Calculated properties

Q: What does DFT (r2SCAN) give for RbAsO2 (rubidium metaarsenite) [Pbcm]?
A: The percent change of axes for 1 percent of volume (a) is 0.60, the percent change of axes for 1 percent of volume (b) is 0.27 and the percent change of axes for 1 percent of volume (c) is 0.13.

Task: estimate the r2SCAN with spin–orbit coupling result for AuPS4 [P-1] (remark: The undoped crystal's own electrons and holes change the coefficient by 10 μV/K or more up to 10¹⁸ per cm³ at 900 K, and the second set's often at heavier doping and lower temperature too. Those values hang on the gap, and on giving electrons and holes the same relaxation time. r2SCAN usually makes a gap too narrow. HSE06 gives these bands a gap of 1.90 eV).
Answer: undoped carriers of each sign (600 K) 1.5e+15 per cm³ and undoped carriers of each sign (900 K) 1.5e+17 per cm³

Task: estimate the DFT (r2SCAN) result for AlAs2LiO7 [C2].
Answer: energy above hull 0.0 meV/atom, cohesive energy 4.78 eV/atom and density 4.13 g/cm³
Experimentally, AlAs2LiO7 (monoclinic) has a density of 4.146 g/cm³ (calculated from lattice parameters, X-ray).

Q: What does DFT (r2SCAN) give for ErLiSe2 [R-3m]?
A: The percent change of axes for 1 percent of volume (a) is 0.26 and the percent change of axes for 1 percent of volume (c) is 0.47.

Task: estimate the r2SCAN with spin–orbit coupling result for mobile holes (h⁺) in Rb3Ta(O2)4 (rubidium tetraperoxotantalate) [I-42m] (remark: The holes are so heavy that they may hop rather than move in bands, which the calculation assumes).
Answer: Seebeck coefficient at 300 K (doping 1e+18 per cm³) 748 μV/K, Seebeck coefficient at 300 K (doping 1e+19 per cm³) 549 μV/K, Seebeck coefficient at 300 K (doping 1e+20 per cm³) 351 μV/K and Seebeck coefficient at 300 K (doping 1e+21 per cm³) 153 μV/K

Q: What does HSE06 with spin–orbit coupling give for orthorhombic diantimony triselenide?
A: The undoped Seebeck coefficient with scattering by density of states (900 K) is -602 μV/K.

Q: What does r2SCAN with spin–orbit coupling give for Ag2KPS4 [I-42m]?
A: The undoped conductivity over relaxation time (a, 900 K) is 0.00019 ×10¹⁸ per Ω m s and the undoped conductivity over relaxation time (c, 900 K) is 0.00015 ×10¹⁸ per Ω m s.

Task: estimate the r2SCAN with spin–orbit coupling result for AgNa3O2 [Ibam].
Answer: undoped conductivity over relaxation time (900 K) 0.00048 ×10¹⁸ per Ω m s